Computed values

According to r2SCAN+U+rVV10, Na2PbVBr6 (R3) has a magnitude of m_s(V) with SOC of 2.60 μB and a net spin magnetisation including spin-orbit coupling of 3.00 μB per formula unit.
According to DFT (r2SCAN), V2Pd8Pt (C2/m) has a magnitude of m_s(V) with SOC of 1.50 μB and a net spin magnetisation including spin-orbit coupling of 3.24 μB per formula unit.
At the DFT (r2SCAN) level, Bi2CuMnS5 (Cmc21) shows a magnitude of m_s(Mn) with SOC of 3.85 μB and a net spin magnetisation including spin-orbit coupling of 3.98 μB per formula unit.
At the DFT (r2SCAN) level, Sc2CrNpO8 (Cmmm) shows a magnitude of m_s(Cr) with SOC of 1.68 μB and a magnitude of m_s(Np) with SOC of 0.99 μB.
According to r2SCAN+U, Sr4Bi4Mn2Nb4O23 (C2/m) has a magnitude of m_s(Mn) with SOC of 3.11 μB.
At the r2SCAN+U level, Mn2CrTaO6 (R3) shows a magnitude of m_s(Mn) with SOC of 4.15 μB and a magnitude of m_s(Cr) with SOC of 2.40 μB.
At the r2SCAN+U+rVV10 level, MnSb2F12 (P-1) shows a magnitude of m_s(Mn) with SOC of 4.28 μB.
According to r2SCAN+U, MnAl2Sb2(PO4)6 (R-3) has a magnitude of m_s(Mn) with SOC of 4.43 μB and a net spin magnetisation including spin-orbit coupling of 5.00 μB per formula unit.
According to r2SCAN+rVV10, Cs2PaBr5F (I4mm) has a magnitude of m_s(Pa) with SOC of 0.71 μB and a net spin magnetisation including spin-orbit coupling of 0.94 μB per formula unit.
At the DFT (r2SCAN) level, Ra2AgF6 (Cmce) shows a magnitude of m_s(Ag) with SOC of 0.56 μB and a net spin magnetisation including spin-orbit coupling of 0.99 μB per formula unit.
According to DFT (r2SCAN), Ti2MnPtSb2 (R3m) has a magnitude of m_s(Mn) with SOC of 2.47 μB and a net spin magnetisation including spin-orbit coupling of 0.99 μB per formula unit.
At the DFT (r2SCAN) level, Fe2CoIr9 (P4/mmm) shows a magnitude of m_s(Fe) with SOC of 3.22 μB and a magnitude of m_s(Co) with SOC of 2.07 μB.
According to DFT (r2SCAN), VSbO4 (I41md) has a magnitude of m_s(V) with SOC of 1.51 μB and a net spin magnetisation including spin-orbit coupling of 2.00 μB per formula unit.
According to DFT (r2SCAN), VPd5Au2 (I4/mmm) has a magnitude of m_s(V) with SOC of 1.51 μB.
According to DFT (r2SCAN), Ca2CoIr3Ga4 (P-4m2) has a magnitude of m_s(Co) with SOC of 1.48 μB.
At the r2SCAN+U+rVV10 level, Np2VCl8 (C2/m) shows a magnitude of m_s(Np) with SOC of 3.53 μB, a magnitude of m_s(V) with SOC of 2.49 μB and a net spin magnetisation including spin-orbit coupling of 4.76 μB per formula unit.
At the r2SCAN+U level, CrHfNbO6 (P42nm) shows a magnitude of m_s(Cr) with SOC of 2.44 μB.
According to DFT (r2SCAN), LiNp2MoO8 (Cmmm) has a magnitude of m_s(Np) with SOC of 1.98 μB.
At the DFT (r2SCAN) level, Ag3Mg2USe6 (C2/m) shows a magnitude of m_s(U) with SOC of 1.32 μB.
At the r2SCAN+rVV10 level, RbEuBi (P4/nmm) shows a magnitude of m_s(Eu) with SOC of 6.91 μB and a net spin magnetisation including spin-orbit coupling of 6.98 μB per formula unit.
According to DFT (r2SCAN), TlMnAs3S6 (P31c) has a magnitude of m_s(Mn) with SOC of 4.34 μB.
According to DFT (r2SCAN), CoPtGeAs (P3m1) has a magnitude of m_s(Co) with SOC of 0.12 μB.
According to DFT (r2SCAN), Tl2AlCr2Se6 (C2/m) has a magnitude of m_s(Cr) with SOC of 2.89 μB and a net spin magnetisation including spin-orbit coupling of 5.58 μB per formula unit.
According to DFT (r2SCAN), FePdAu (Cmcm) has a magnitude of m_s(Fe) with SOC of 3.29 μB, a magnitude of m_s(Pd) with SOC of 0.22 μB and a net spin magnetisation including spin-orbit coupling of 3.40 μB per formula unit.